Calculated properties

Crystal	Theory	Remark	Highest phonon wavenumber at q = 0 (without LO–TO splitting) [1/cm]
antifluorite Be₂B	DFT (PBEsol)	without LO-TO splitting	706